single Co adatom on the Ta(110) surface by r2SCAN+rVV10 (remark: functionals disagree on its spin) -> adatom–Ta bond length (shortest) at the lowest-barrier diffusion transition state 2.41 angstrom, height h at the TS of the most favorable hop, above the top atom of the clean surface 1.86 angstrom, Bader charge in the transition state (TS) of the easiest hop -0.45 e, absolute value of the Hirshfeld-projected spin moment on the adatom, easiest-hop TS 1.86 μB